{"formula": "Ca₂Ru₃O₈ (110) surface", "sg": "C2/m", "case": "d_slab = 9.9 Å", "xc": "DFT-r2SCAN", "remark": "doubtful", "spin polarization ratio near the Fermi energy [%]": -67.73}
{"formula": "SnSi₅C₃Ge₃", "sg": "Pmm2", "case": "carbon-site phosphorus (site 1 of 3), 1 in every 12 substituted", "xc": "vdW-DF-C09", "electronic density of states near the Fermi level (within about 0.4 eV) [states/eV per atom]": 0.111}
{"formula": "La₅Ni₂Al", "sg": "Fmmm", "case": "nickel-site copper, 1 in every 8 substituted", "xc": "SevenNet-l3i5 (machine-learned potential)", "ΔE_sub [eV]": 0.24}
{"formula": "Ti₄MoAl₃", "sg": "Cm", "case": "neutral molybdenum antisite on the aluminum site (next to 4 Al, 2 Mo and 6 Ti), 32-atom host supercell, chemical potentials taken from the elemental phases", "xc": "r2SCAN+D3(BJ)-ATM", "formation energy [eV]": 0.97}
{"formula": "Pd8Cu2In", "sg": "C2/m", "case": "(100) surface, 13.2 Å film", "xc": "DFT-r2SCAN", "mean nearest-neighbour distance [Å]": 2.627, "geometric slab thickness excluding atomic radii [Å]": 12.11, "minimum atomic pair distance r_min [Å]": 2.500}
{"formula": "Zn4SSe2Te", "sg": "I-4", "case": "neutral Se-on-S antisite, 32-atom cell, from the pure elements", "xc": "SCAN+rVV10", "remark": "doubtful: it includes the strain energy of another functional's geometry", "formation energy [eV]": 0.31}
{"formula": "Pb₈Se₃TeS₄", "sg": "Pm", "xc": "DFT-PBEsol", "median optical transition energy E_med [eV]": 2.413, "enthalpy of mixing ΔH_mix from the P2/m end members Pb₈Se₃Te₅ and Pb₈Se₃S₅ [meV/atom]": 14.09}
{"formula": "Pt₅Al", "sg": "P6̄2m", "case": "neutral platinum vacancy defect (next to 2 Al and 10 Pt), aluminum-rich, 36 atoms/cell", "xc": "DFT-HSE06", "remark": "doubtful: it includes the strain energy of another functional's geometry", "formation energy [eV]": 0.78}
{"formula": "ScVSb (001) surface", "sg": "Pnma", "case": "d_slab = 12.6 Å", "xc": "DFT-PBEsol", "electronic density of states near the Fermi level (within about 0.2 eV) [states/eV per atom]": 0.851}
{"formula": "fluorite-type PtSn₂", "case": "tin-site antimony, 1 in every 16 substituted", "xc": "rev-vdW-DF2", "electronic density of states near the Fermi level (within about 0.4 eV) [states/eV per atom]": 0.395}
{"formula": "Rb4Cl3Br", "sg": "I4/mmm", "case": "S substituting for Cl (site 1 of 2), 1 in 15", "xc": "MS1", "remark": "doubtful: the run may have ended in a false, metastable or unconverged electronic or spin state", "calculated width of the largest electronic gap close to EF [eV]": 3.998, "calculated E_gap (HOMO-LUMO) [eV]": 0.000}
{"formula": "SrBe₂N₂", "sg": "I4/mcm", "xc": "SevenNet-0 (machine-learned potential)", "ΔEf [eV per atom]": -1.11}
{"formula": "Ni₄AgCu₄Sn₃", "sg": "Cm", "case": "tin-site aluminum (next to 2 Ag, 6 Cu and 4 Ni), 1 in every 9 substituted", "xc": "optPBE-vdW", "electronic density of states near the Fermi level (within about 0.4 eV) [states/eV per atom]": 0.523}
{"formula": "CaNi4Ge6", "sg": "I-42m", "xc": "r2SCAN+SOC", "electronic density of states near the Fermi level (within about 0.4 eV) [states/eV per atom]": 0.418}
{"formula": "double perovskite strontium aluminum tantalate", "case": "tantalum-site lead, 1 in every 4 substituted", "xc": "DFT-HSE06", "remark": "doubtful: the run may have ended in a false, metastable or unconverged electronic or spin state", "calculated E_gap (HOMO-LUMO) [eV]": 0.000, "largest local magnetic moment (spin contribution) [μ_B]": 0.070}
{"formula": "ScZrS", "sg": "P4/nmm", "case": "neutral scandium antisite on the sulfur site, 24-atom simulation cell", "xc": "DFT-r2SCAN", "average outward breathing displacement of the defect's nearest neighbours [Å]": 0.150, "largest host-atom relaxation distance [Å]": 1.023}